First-principles data

When K2AsBr5 [C2] (on the lattice of K2SbBr5) is calculated with HSEsol, the calculated smallest direct gap is 3.002 eV.